Task: estimate the rev-vdW-DF2 result for adsorbed Al(C2H5)3 splitting into adsorbed Al(C2H5)2 and adsorbed C2H5 on the Al-terminated (110) facet of Al3Ti, precovered with 2.9 N(CH3)2 nm⁻² (in-plane cell area 1.4 nm²).
Answer: dTS(Al-C), breaking bond 2.22 Å, ν_imag of the transition state (magnitude, slab frozen) 52 cm-1, total net Bader charge of the adsorbed species in the TS geometry -0.62 e and ZPE correction to Ea,fwd 0.01 eV